We ran VASP (PBEsol) on MoS₂ doped to 10^17.85 cm⁻³ with phosphorus and grown at 680 °C with the anion chemical potential a fraction 0.75 of the way from the anion-poor to the anion-rich limit (remark: in holes, at the solubility limit) and found that its log₁₀ of the upper limit on doping in cm⁻³ is 17.03. When Cs₂Sn₂O₃ in Pmn2₁ is calculated with r2SCAN+rVV10, the self-trapping energy EST of a hole is 0.35 eV and the position of the hole polaron level relative to the valence band edge is 1.02 eV. We ran r2SCAN on Al₃BO₆ in Pmn2₁ and found that its computed Eg (direct) is 6.68 eV. We ran PBE on BaAu in Pm-3m and found that its formation energy is -0.71 eV atom⁻¹. When Sr₂Pd₆Sb in C2/m is calculated with r2SCAN, the computed bandgap is 0.00 eV. We ran HSE06 on BiCuO₂ in P2₁/m and found that its computed Eg (direct) is 2.22 eV. When W₂Os₂Ir in Cmcm is calculated with r2SCAN, the atomic volume is 14.8 Å³ per atom. We ran r2SCAN+rVV10 on a (111)-oriented ThP₂ surface in P4/nmm and found that its work function φ is 3.92 eV. When half-Heusler YAuPb is calculated with r2SCAN+rVV10, the magnetic moment per atom is 0.00 μB/atom. We ran r2SCAN on WP₂ in C2/m and found that its formation energy is -0.38 eV atom⁻¹. When 500 °C-annealed GaAs with a GaP content of 50% and magnesium doping of 10^18.1 cm⁻³ (growth conditions: 1000 °C, anion share 0.8, 10^−2 bar hydrogen) is calculated with our DFT code (r2SCAN) (remark: in holes, at the solubility limit), the log₁₀ of the upper limit on doping in cm⁻³ is 19.69. When HgTaSeS in P3m1 is calculated with r2SCAN+rVV10 (remark: the magnetic order is undecided), the magnetic moment per atom is 0.05 μB/atom.